SiO₂(101) (α-cristobalite, 4.9 single silanols/nm²), band of the O-H stretch of hydrogen-bonded OH bonded to Si (one mode per cell) at the reacting site after the step O-Mo(NMe2)3* → O-MoH(NMe2)2* + MeN=CH2 (earlier: Mo(NMe2)4 binds at O-H and loses NMe2 as HNMe2), 1.6 nm² surface cell by r²SCAN+rVV10 (remark: the product may have lower forms) -> mean bond length ⟨r⟩ of the stretching bonds 0.978 Å, Cartesian interatomic force constant along the bond 41.2 eV/Å², hydrogen-bond length from H to H 1.59 Å